Within DFT (r2SCAN), HoHg (Pm-3m) is found to have a volumetric mass density of 12.26 g/cm³, a ΔE vs. competing phases of -52 meV atom⁻¹ and a N(E_F) of 0.65 per eV per atom.

tetragonal BeSeO₄ (beryllium selenate) (I4̄) was studied in DFT (r2SCAN), where its volumetric mass density equals 3.27 g/cm³, its ΔE vs. competing phases equals -63 meV atom⁻¹ and its atomization energy per atom equals 4.38 eV per atom.

Within Boltzmann equation in r²SCAN, rhombohedral BaHfB₂O₆ (R3̄) (temperature: 300) is found to have an average κ_L (r2SCAN, 300 K) of 2.07 W/m-K.

MgHgCd (P4mm) was studied in DFT-PBEsol, where its net spin moment equals 0.0 μB per atom.

Within hybrid DFT (HSE06), skutterudite Ir₂Sn₃Se₃ is found to have a calculated direct gap E_g^dir of 1.09 eV.

YAuO2 (P63/mmc) was studied in hybrid DFT (HSE06), where its calculated band gap E_g equals 3.6 eV.

epsilon-InAu₃ (element: Au) was studied in r²SCAN, with a core hole, where its average Au 4f7/2 binding energy (core-hole method) equals 84.31 eV and its site-to-site spread in Au 4f7/2 binding energy (max − min) equals 0.02 eV.

Within r²SCAN+rVV10, rhombohedral MgSnF₆ (magnesium hexafluorostannate) (R3̄) is found to have a static dielectric constant ε_0 of 5.

Within hybrid DFT (HSE06), rhombohedral Cd₃SiO₅ (tricadmium silicate) (R3m) is found to have a net spin moment of 0.0 μB per atom.

rhombohedral Th₂BP (R3̄m) was studied in DFT (r2SCAN), where its heat of formation equals -0.9 eV per atom.

Within DFT (r2SCAN), triclinic ordered Zr₀.₇₅Ti₀.₂₅O₂ (P1) (remark: without LO-TO splitting) is found to have a highest optical phonon frequency at Γ of 770 cm-1.

CrB-type AlZr was studied in DFT (r2SCAN), where its intrinsic resistivity at 300 K equals 30 μΩ·cm. In experiments on AlZr (Cmcm), the resistivity is 105 μΩ cm (293 K).